Calculated properties

monoclinic HfSi5N8 (No. 6), substitutional gallium impurity at the silicon site (Ga_Si) (site 5 of 5), 1 in 15 | PET-OMat-S (machine-learned potential) | energy of substitution: 2.85 eV
rhombohedral NaLiNb2O6 (No. 146), substitutional zinc impurity at the lithium site (Zn_Li), 1 in 4 | RPBE (remark: doubtful: it includes the strain energy of another functional's geometry) | energy of substitution: 2.99 eV
(110)-oriented zircon-type LuPO4 surface (No. 141), 9.6 Å film | PBE+D3 (remark: doubtful: it includes the strain energy of another functional's geometry) | specific surface energy: 1.27 J/m²
tetragonal MoWS6 (No. 103) | TPSS (remark: doubtful: it includes the strain energy of another functional's geometry) | E_form: -0.26 eV atom⁻¹
tetragonal Si3C2Ge (No. 119) | PET-OMAD-S (machine-learned potential) | V/N: 13.2 Å³ per atom
orthorhombic Li4C2PN3 (No. 38) | vdW-DF-cx | E_form: -0.46 eV atom⁻¹
calcite-type FeBO3 | PW91+U | highest spin moment of any atom: 4.247 Bohr magnetons [observed: ordered moment = 4.7 μB (for Fe, 77 K)]
cubic Ca4Te3Se (No. 221) | PBEsol | total (electronic + ionic) dielectric constant: 14.5
(0001)-oriented trigonal Ni2In3 surface (No. 164), 15.8 Å film | r2SCAN | electron work function: 4.31 eV
monoclinic BaS2 (No. 15) | PBE | total (electronic + ionic) dielectric constant: 10.5
(100)-oriented tetragonal GeAs surface (No. 107), 16.8 Å film | PBE | specific surface energy: 0.55 J/m²
triclinic InGa3AlBP6 (No. 1) | r2SCAN | harmonic average of the effective mass of holes over crystal directions: 0.274 m0 | highest Γ-point phonon frequency of the simulation cell: 618.1 cm-1 | mixing energy relative to InGa3Al2P6 and InGa3B2P6 in the C2 structure: 13.90 meV atom⁻¹